Zr<sub>5</sub>RuSb<sub>2</sub> [I4/mcm]
functional: r²SCAN
volumetric mass density: 7.66 g/cm^3
energy relative to the most stable decomposition products: 74 meV/atom
cohesive energy per atom: 5.64 eV/atom
density of states at the Fermi level: 0.96 per eV per atom

TaV<sub>3</sub>Ru<sub>6</sub> [P2<sub>1</sub>/m]
functional: r²SCAN
heat of formation: -0.29 eV/atom

Zr2NiSi4SbTe [P4/nmm]
functional: r²SCAN
volumetric mass density: 5.93 g/cm^3
cohesive energy per atom: 5.03 eV/atom
density of states at the Fermi level: 0.194 per eV per atom

Ag<sub>7</sub>BeHgIn<sub>23</sub>As<sub>16</sub>Se<sub>16</sub> [P1]
functional: HSEsol
total magnetic moment per atom: 0.00 μB/atom

LuCoSi(201) [Pnma]
functional: r²SCAN
work function Φ: 3.78 eV

KAsTe [R-3m]
functional: the study of doping limits (r²SCAN, against HSE06's band edges)
n-type doping limit below the conduction band minimum: -0.08 eV

Fe<sub>5</sub>Co<sub>3</sub> [Im-3m]
functional: r²SCAN
volumetric mass density: 8.30 g/cm^3
energy relative to the most stable decomposition products: -1 meV/atom
cohesive energy per atom: 4.87 eV/atom
density of states at the Fermi level: 0.24 per eV per atom

Ra<sub>3</sub>Ba<sub>13</sub>O<sub>16</sub>(310) [Im-3m]
functional: r²SCAN
surface energy: 0.51 J/m^2

LiMgZnGaTe<sub>4</sub> [I-4]
functional: HSE06+D3
calculated VBM–CBM gap: 2.47 eV

CaPd<sub>2</sub>Sn [Fm-3m]
functional: r²SCAN
volumetric mass density: 8.12 g/cm^3
energy relative to the most stable decomposition products: 64 meV/atom
cohesive energy per atom: 4.09 eV/atom
density of states at the Fermi level: 0.44 per eV per atom

Ba<sub>2</sub>CaMoO<sub>6</sub> [Fm-3m]
functional: HSE06
calculated VBM–CBM gap: 3.46 eV

SrW<sub>2</sub>O<sub>7</sub> [P-1]
functional: r²SCAN
bulk modulus B<sub>0</sub>: 68 GPa